dititanium carbide [P-3m1], neutral carbon self-interstitial (C<sub>i</sub>), 27-atom supercell, Ti-rich conditions by r2SCAN+rVV10 => formation enthalpy 0.24 eV
Al2SSe2 [Cm] by HSEsol => calculated VBM–CBM gap 3.16 eV